First-principles data

Q: What does r2SCAN+SOC give for C16H12N4O4Zn (space group C2/c)?
A: The hole-band spin splitting is 0.00 meV, the linear spin-splitting coefficient for holes is 0.00 eV Å, the spin splitting of the conduction band is 0.00 meV and the coefficient α of the linear-in-k spin splitting in the conduction band is 0.00 eV Å.

Task: estimate the r2SCAN+rVV10 result for RhSbSe4 (space group C2/m).
Answer: elastic stiffness constant C11 35.7 GPa, elastic stiffness constant C12 16.4 GPa, elastic stiffness constant C13 18.8 GPa, elastic stiffness constant C22 136 GPa, elastic stiffness constant C23 38.0 GPa and elastic stiffness constant C33 141 GPa

Q: What does DFT-r2SCAN give for Y3Ga4Si2 (space group C2/m)?
A: The g(EF) is 0.24 per eV per atom.

Q: What does r2SCAN+rVV10 shifted to the HSE06 gap give for Li3BaSr2BiSb2 (space group Amm2)?
A: The na(589 nm) is 3.91, the refractive index n along [010] at λ = 589 nm is 3.96 and the refractive index along the c axis at 589 nm is 3.91.

Q: What does r2SCAN shifted to the HSE06 gap+SOC give for PbMgSi2O6 (space group C2/c)?
A: The energy at which direct absorption first reaches 1 per micrometre is 4.81 eV, the calculated onset energy in excess of the band gap Eg is 0.01 eV, the energy at which direct absorption first reaches 10 per micrometre is 5.28 eV, the linear absorption coefficient (direct transitions, 589 nm) is 0.00 per μm and the ideal solar cell efficiency η (thickness L = 0.5 μm, direct absorption) is 0.0 %.

Task: estimate the DFT-r2SCAN result for Ni2Pt (space group Pnma).
Answer: electronic density of states N(EF) with SO coupling 0.71 per eV per atom and SOC-corrected cohesive energy 4.84 eV per atom

Q: What does r2SCAN+rVV10 give for Rb6Au2H3Br (space group C2/m)?
A: The formation energy from the elements is -0.53 eV per atom.

Task: estimate the DFT-r2SCAN result for Mg3Zr2NbN6 (space group C2/m).
Answer: elastic stiffness constant C46 35.1 GPa

Q: What does r2SCAN+rVV10 give for Y8BTe4S3 (space group R-3m)?
A: The average net Bader charge per Y atom is 1.69 e, the average net Bader charge per B atom is -2.58 e, the average net Bader charge per Te atom is -1.42 e and the average net Bader charge per S atom is -1.74 e.

Task: estimate the r2SCAN+U result for Na2Ni2RuO6 (space group C2/m).
Answer: volume 11.2 Å3/atom

Q: What does DFT-r2SCAN give for Zr2Pt4AlSi3 (space group P-4m2)?
A: The n(Si 3p) per atom summed over filled states is 3.0 and the silicon 3p band centre (filled states only, Fermi level at zero) is -4.45 eV.

Q: What does DFT-r2SCAN give for Hf2Mo3Si4 (space group P21/c)?
A: The Drude plasma frequency is 2.75 eV, the RMS Fermi velocity is 2.71 ×10⁵ m/s, the ρ0 × λ is 19.2 ×10⁻¹⁶ Ω m², the plasma frequency along the direction where it is lowest is 2.48 eV, the maximum plasma energy ħω_p is 2.89 eV and the figure of merit ρλ along the optimal transport axis is 17.2 ×10⁻¹⁶ Ω m².

Task: estimate the r2SCAN+rVV10 result for FrVTe2 (space group C2/c).
Answer: V spin moment magnitude (with SOC) 1.98 Bohr magnetons and net spin moment with SOC 2.01 μB per formula unit

Task: estimate the DFT-r2SCAN result for Y3Zn4Ge4 (space group Immm).
Answer: CIELAB lightness 75, redness (a*) 2, CIELAB b* 0.00 and chroma C* 2

Task: estimate the DFT-r2SCAN result for NaInSiF6 (space group P312).
Answer: electron effective mass 0.98 mₑ

Task: estimate the DFT-r2SCAN result for Zr8Ag (space group I4/mmm).
Answer: reflectivity (450 nm) 53 %, reflectivity (550 nm) 53 %, reflectivity (633 nm) 58 % and reflectivity (650 nm) 59 %

Q: What does DFT-r2SCAN give for BaSrCa2Pd (space group P4/mmm)?
A: The reflectivity (450 nm) is 38 %, the reflectivity (550 nm) is 61 %, the reflectivity (633 nm) is 61 % and the reflectivity (650 nm) is 63 %.

Task: estimate the DFT-r2SCAN result for CaTiIr (space group P4/nmm).
Answer: N_3d(EF) of Ca in states/(eV·Ca atom) 0.62, N_3d(EF) of Ti in states/(eV·Ti atom) 1.81 and N_5d(EF) of Ir in states/(eV·Ir atom) 0.39

Task: estimate the r2SCAN+U+rVV10 shifted to the HSE06 gap result for Tl3Fe2Br8 (space group P1).
Answer: calculated onset energy in excess of the band gap Eg 0.06 eV, energy at which direct absorption first reaches 10 per micrometre 3.34 eV, linear absorption coefficient (direct transitions, 589 nm) 0.00 per μm and ideal solar cell efficiency η (thickness L = 0.5 μm, direct absorption) 17.3 %

Q: What does DFT-r2SCAN give for Ru2OF5 (space group P3121)?
A: The Bader volume averaged over Ru sites is 11.4 Å^3, the Bader volume averaged over O sites is 12.3 Å^3 and the Bader volume averaged over F sites is 12.3 Å^3.

Task: estimate the DFT-r2SCAN result for TiAuGaAl (space group Pmmm).
Answer: absorptive part of the interband relative permittivity at 0.5 eV 24, absorptive part of the interband relative permittivity at 0.75 eV 18, absorptive part of the interband relative permittivity at 1 eV 20, absorptive part of the interband relative permittivity at 1.25 eV 23, absorptive part of the interband relative permittivity at 1.5 eV 21 and absorptive part of the interband relative permittivity at 2 eV 17

Q: What does DFT-r2SCAN give for ScAu (space group Pnma)?
A: The bare intraband plasma frequency ħω_p is 2.96 eV, the minimum unscreened ħω_p over polarizations is 2.41 eV, the first (lowest) plasmon energy is 11.89 eV, the localised surface plasmon Q factor (−ε1/ε2) for 633 nm light is 0.19, the solar-weighted absorptance of an optically thick sample is 44 % and the VLT (10 nm film) is 36 %.

Q: What does DFT-r2SCAN give for Mn3Ir4Ga (space group Pmmm)?
A: The Bader volume averaged over Mn sites is 9.3 Å^3, the Bader volume averaged over Ir sites is 18.4 Å^3 and the Bader volume averaged over Ga sites is 9.8 Å^3.

Task: estimate the DFT-r2SCAN result for Cs2NaCaF6 (space group Fm-3m).
Answer: absorption cross section per unit volume of a small sphere in water from 400 to 700 nm 0.06 μm²/μm³ and absorption cross section per unit volume of a small sphere in water from 700 to 1350 nm 1.2 μm²/μm³

Q: What does DFT-r2SCAN give for Ba4Pt2In3 (space group C2/m)?
A: The N_5d(EF) of Ba in states/(eV·Ba atom) is 0.49, the N_5d(EF) of Pt in states/(eV·Pt atom) is 0.18, the N_5s(EF) of In in states/(eV·In atom) is 0.037 and the N_5p(EF) of In in states/(eV·In atom) is 0.50.

Task: estimate the DFT-r2SCAN result for SrAgAlF6 (space group P-31c).
Answer: electron effective mass 0.61 mₑ

Task: estimate the r2SCAN+U result for NiNb2O6 (space group P42/mnm).
Answer: maximum integrated spin magnetization within an atomic sphere 1.70 Bohr magnetons and total energy of the lowest non-AM ordering minus that of the lowest AM ordering -4.4 meV per magnetic atom

Task: estimate the DFT-r2SCAN result for TaNbVMo (space group F-43m).
Answer: formation energy from the elements -0.08 eV per atom

Q: What does DFT-r2SCAN give for Sc4HfRu5 (space group P4/mmm)?
A: The real part ε1 of the complex permittivity for 633 nm light is 6.2 and the ε2 at 633 nm is 11.

Q: What does r2SCAN+U give for MnSnO4 (space group I-4m2)?
A: The electric field gradient Vzz at Mn is -3.28 ×10²¹ V/m², the Mn-site field-gradient asymmetry parameter is 0.00, the unsigned quadrupole coupling constant (QCC) of Mn is 26.2 MHz, the highest ν_NQR(Mn) is 7.85 MHz, the electric field gradient Vzz at Sn is 1.32 ×10²¹ V/m² and the Sn-site field-gradient asymmetry parameter is 0.00.

Q: What does DFT-r2SCAN give for BaMg2Zn4Al (space group R-3m)?
A: The volume is 21.9 Å3/atom.

Task: estimate the DFT-r2SCAN result for Sr3Pt2Sn4 (space group C2/m).
Answer: absorptive part of the interband relative permittivity at 0.5 eV 34, absorptive part of the interband relative permittivity at 0.75 eV 29, absorptive part of the interband relative permittivity at 1 eV 30, absorptive part of the interband relative permittivity at 1.25 eV 26, absorptive part of the interband relative permittivity at 1.5 eV 20 and absorptive part of the interband relative permittivity at 2 eV 12